Simulation summary

Task: estimate the r²SCAN+rVV10 on rescaled r²SCAN geometries result for B trapped at a vacancy of O in IrO2 (space group P42/mnm) (remark: not checked against measurements).
Answer: log10 of the vacancies per host atom needed to trap half of the B (100 °C) -9.5, log10 of the vacancies per host atom needed to trap half of the B (400 °C) -5.6 and log10 of the vacancies per host atom needed to trap half of the B (800 °C) -3.7

Task: estimate the PBEsol on rescaled r²SCAN geometries result for B trapped at a vacancy of V in vanadium disilicide (space group P6_222, No. 180) (remark: not checked against measurements).
Answer: log10 of the vacancies per host atom needed to trap half of the B (100 °C) -5.7, log10 of the vacancies per host atom needed to trap half of the B (400 °C) -3.7 and log10 of the vacancies per host atom needed to trap half of the B (800 °C) -2.7

Task: estimate the PBEsol on rescaled r²SCAN geometries result for B trapped at a vacancy of C in VC (space group Fm-3m) (remark: not checked against measurements; run without spin, though r2SCAN would give the crystal moments).
Answer: log10 of the vacancies per host atom needed to trap half of the B (100 °C) -11.5, log10 of the vacancies per host atom needed to trap half of the B (400 °C) -6.4 and log10 of the vacancies per host atom needed to trap half of the B (800 °C) -4.1

Task: estimate the RPBE on rescaled r²SCAN geometries result for B trapped at a vacancy of W in tungsten carbide (space group P-6m2, No. 187) (remark: not checked against measurements).
Answer: log10 of the vacancies per host atom needed to trap half of the B (100 °C) -25.0, log10 of the vacancies per host atom needed to trap half of the B (400 °C) -14.5 and log10 of the vacancies per host atom needed to trap half of the B (800 °C) -9.6

Q: What does PBEsol on rescaled r²SCAN geometries give for B trapped at a vacancy in vanadium (space group Im-3m, No. 229) (remark: not checked against measurements; run without spin, though r2SCAN would give the crystal moments)?
A: The log10 of the vacancies per host atom needed to trap half of the B (100 °C) is -34.7, the log10 of the vacancies per host atom needed to trap half of the B (400 °C) is -19.4 and the log10 of the vacancies per host atom needed to trap half of the B (800 °C) is -12.4.